Simulation summary

amorphous form of InGaZnO4, O atom (bonded to 1 In, 2 Ga and 1 Zn; 2.70 Å from the defect) at an O vacancy (charge 0; the missing O was bonded to 1 In, 1 Ga and 1 Zn; nearest metals Zn at 1.6 Å, Ga at 1.9 Å, In at 1.9 Å, Ga at 2.6 Å and Ga at 3.0 Å) / r2SCAN (remark: not checked against measurements; a learned potential made the glass; with the core hole its sign may differ) / O 1s BE shift (initial state only) vs. mean O BE of the defect-free film -0.17 eV / initial-state chemical shift of the O 1s XPS binding energy from the same atom's defect-free value 0.01 eV